First-principles data

Task: estimate the r2SCAN meta-GGA result for an O atom (bonded to 1 In and 3 Zn; 2.77 Å from the defect) at interstitial H (charge -1; as H on metal; nearest metals In at 1.9 Å, Zn at 2.1 Å, Ga at 2.1 Å, Zn at 2.3 Å and In at 3.1 Å) in non-crystalline InGaZnO4 (remark: not checked against measurements; a learned potential made the glass; usually not the lowest form at this charge; without the cell's charged background, about 0.2 eV higher per unit of positive charge; with the core hole its sign may differ).
Answer: O 1s binding energy shift without final-state effects, relative to the O average in the defect-free film -0.23 eV and initial-state O 1s core-level binding energy shift relative to the same atom in the defect-free structure -0.11 eV